Simulation summary

Compound; Symmetry; Method; Remark; Result
IrGe on SiGe(110); -; r2SCAN with HSE06 band edges; -; "ΦBn 0.856 eV; ΦBp 0.178 eV"
hexagonal magnesium diboride (101̄1)/cubic ytterbium (110) junction; -; r2SCAN+rVV10; -; "separation work 2.18 J m-2; shortest interatomic distance across the interface 2.53 Å"
marcasite-type copper diselenide (010)/titanium disilicide (010) (Cmcm) junction; -; r2SCAN+rVV10; -; "separation work 2.19 J m-2; shortest interatomic distance across the interface 2.31 Å; junction contact potential 1.18 eV"
orthorhombic palladium diselenide (001)/tetragonal AgLaOS (001) junction; -; r2SCAN+rVV10; -; shortest interatomic distance across the interface 2.75 Å
single-layer tungsten disulfide contacted by molybdenum disilicide (110); -; r2SCAN+rVV10; -; "work of adhesion W_adh for rigid separation 0.593 J m-2; out-of-plane spacing between the 2D layer and the electrode 2.85 Å; work function Φ of the contact 4.19 eV; change in E_vac after adding the 2D layer 0.0868 eV"
anti-Ruddlesden-Popper Ca₄P₂O (101)/cubic silicon (111) junction, coincidence cell 2; -; r2SCAN+rVV10; -; shortest interatomic distance across the interface 2.28 Å
single-layer zirconium triselenide contacted by silver (111); -; r2SCAN+rVV10; the sheet didn't stay whole; "work of adhesion W_adh for rigid separation 1.20 J m-2; out-of-plane spacing between the 2D layer and the electrode 2.61 Å; work function Φ of the contact 4.50 eV; change in E_vac after adding the 2D layer 0.422 eV"
ZnCN₂ (zinc carbodiimide); I4̄2d, No. 122; HSE06 with spin-orbit coupling where it matters, at 300 K; -; valence-band DOS effective mass md* from HSE06 8.00 m₀
cubic aluminum arsenide (110)/cubic aluminum phosphide (110) junction; -; r2SCAN+rVV10; -; "separation work 2.16 J m-2; shortest interatomic distance across the interface 2.36 Å; interface dipole barrier 0.0238 eV"
fcc silver (110)/trigonal Ag₂BaS₂ (101̄1), coincidence cell 3; -; r2SCAN+rVV10 with HSE06 band edges; this method failed a lab check: a barrier's change between two metals on one substrate; "ΦBn 0.576 eV; ΦBp 1.41 eV"
cubic indium phosphide (100) with an orthorhombic cesium lead bromide (010) overlayer; -; r2SCAN+rVV10 with HSE06 band edges; -; "VBO (film relative to the substrate) 0.145 eV; CBO (film relative to the substrate) 0.431 eV"
cubic zirconium carbide (100)/monoclinic tantalum diarsenide (201̄) junction; -; r2SCAN+rVV10; -; "separation work 1.66 J m-2; shortest interatomic distance across the interface 2.07 Å; junction contact potential -0.974 eV"